We ran PBEsol on cubic perovskite CaSnO3 (Pm-3m) (remark: doubtful) and found that its harmonic average of the effective mass of holes over crystal directions is 1.013 m₀.
We ran PBE on forsterite (dimagnesium silicate) (Pnma) (at 5 GPa) and found that its harmonic average of the effective mass of holes over crystal directions is 2.130 m₀.
We ran PBEsol on W<sub>2</sub>Zn<sub>3</sub>Mg<sub>3</sub>N<sub>8</sub> (Pm) (+3% biaxial strain in the (001) plane) and found that its harmonic average of the effective mass of holes over crystal directions is 1.302 m₀, its elastic strain energy is 15.27 meV/atom and its average in-plane normal stress (+ tensile, − compressive) is 6.549 GPa.
We ran PBEsol on Ti<sub>4</sub>N<sub>4</sub>SO (Cm) (+2.25% shear strain between [001] and [010]) (remark: doubtful) and found that its harmonic average of the effective mass of holes over crystal directions is 3.285 m₀.
When monoclinic caustic soda is calculated with PBE+D4 (remark: doubtful), the harmonic average of the effective mass of holes over crystal directions is 1.357 m₀.
We ran mBJ on Mg4ZnCdO6 (Pm) (-1% biaxial strain in the (001) plane) and found that its harmonic average of the effective mass of holes over crystal directions is 1.652 m₀.
When Ca<sub>2</sub>OBr<sub>2</sub> (Cmmm) is calculated with PBE, the harmonic average of the effective mass of holes over crystal directions is 1.082 m₀.
We ran PBE on half-Heusler FeTaSb (-3% uniaxial strain along [110]) and found that its harmonic average of the effective mass of holes over crystal directions is 1.000 m₀, its elastic strain energy is 10.90 meV/atom and its applied uniaxial stress (σ > 0 for tension) is -6.519 GPa.
When SnSi<sub>6</sub>Ge<sub>7</sub> (R3) (+1.6% biaxial strain in the (0001) plane) is calculated with SCAN, the harmonic average of the effective mass of holes over crystal directions is 0.136 m₀.
We ran PBEsol on AlBN<sub>2</sub> (R3m) (remark: doubtful) and found that its harmonic average of the effective mass of holes over crystal directions is 0.700 m₀.
When CuV<sub>2</sub>O<sub>6</sub> (copper(II) metavanadate) (C2/m) is calculated with PBE (remark: doubtful), the harmonic average of the effective mass of holes over crystal directions is 2.404 m₀.
We ran GFN1-xTB (tight binding) on 21R-SiC (R3m) (-2% biaxial strain in the (0001) plane) and found that its harmonic average of the effective mass of holes over crystal directions is 1.023 m₀, its elastic strain energy is 14.38 meV/atom and its average in-plane normal stress (+ tensile, − compressive) is -10.52 GPa. In experiments on unstrained SiC (4H, P63mc), the hole mass is 1 m_e (density-of-states).